First-principles data

- PtS (space group P4$_{2}$/m), germanium dopant on a sulfur site (GeS), 1 of 16 replaced: GGA-PBEsol calculated energy separation between the highest filled and lowest empty states 0.100 eV
- ScTiCu4GaAl (space group P4/mmm), Sn substituting for Al, 1 in 4: PET-MAD-S 1.6 (machine-learned potential) energy of substitution 0.78 eV
- Ba$_{3}$RuN$_{3}$(0001) surface (space group P6$_{3}$/m), thickness t = 5.5 Å: HSE06 (remark: doubtful: it includes the strain energy of another functional's geometry) surface energy γ 0.46 J/m²
- Nb$_{3}$As$_{2}$P (space group Imm2): HSE06 calculated energy gap 0.00 eV
- orthorhombic FeB$_{4}$(010) surface, thickness t = 5.3 Å: MACE-MPA-0 (machine-learned potential) surface energy γ 3.33 J/m²
- Ru$_{2}$NiAg (space group Cmmm), indium dopant on a ruthenium site (InRu), 1 of 18 replaced: r²SCAN energy of substitution -1.30 eV
- Rh$_{3}$Sn$_{4}$(10$\bar{1}$1) surface (space group R$\bar{3}$m), thickness t = 3.5 Å: GGA-PBEsol work function φ 4.49 eV
- Sr$_{2}$TeBr$_{2}$ (space group R$\bar{3}$m), atomically thin sheet, 1L: r²SCAN (remark: doubtful: it includes the strain energy of another functional's geometry) enthalpy of formation -2.31 eV per atom
- ordered Cd$_{0.5}$Zn$_{0.5}$Se$_{0.25}$Te$_{0.75}$ (space group C2), sulfur dopant on a tellurium site (STe) (site 1 of 2), 1 of 12 replaced: HSE06 (remark: doubtful: it includes the strain energy of another functional's geometry) energy of substitution -0.24 eV
- L12 MnPt3 (space group Pm-3m): PBEsol+DMFT largest lasting magnetic moment of any d shell in the paramagnetic regime 3.899 μ_B, instantaneous d-shell moment (maximum over sites) 4.014 μ_B
- CaRuO$_{4}$ (space group I4$_{1}$): r²SCAN calculated largest energy gap near the Fermi level 1.221 eV, calculated energy separation between the highest filled and lowest empty states 0.745 eV
- HfCoAl (space group P31m), zinc dopant on a cobalt site (ZnCo) (9-fold site), 1 of 9 replaced: GGA-PBEsol density of states within about 0.4 eV of the Fermi energy 0.642 states/eV per atom
- Hf2PdGe2 (space group P4/mbm): r²SCAN a-axis lattice constant 6.592 Å, unit-cell parameter c 4.001 Å
- monoclinic In$_{2}$Ge$_{2}$O$_{7}$, silicon dopant on a germanium site (SiGe), 25% Si-doped: GW (G₀W₀@PBEsol) calculated largest energy gap near the Fermi level 4.011 eV, calculated energy separation between the highest filled and lowest empty states 4.011 eV [experimental value: undoped In2Ge2O7 (C2/m): band gap = 4.43 eV]
- In5P4Sb (space group Cm), neutral In vacancy (site 5 of 5), 30-atom cell: HSE06 calculated largest energy gap near the Fermi level 0.734 eV, calculated energy separation between the highest filled and lowest empty states 0.000 eV
- BiGaSe$_{3}$ (space group P$\bar{1}$): GGA-PBEsol a-axis lattice constant 3.901 Å, cell parameter along the b axis 7.671 Å, unit-cell parameter c 10.03 Å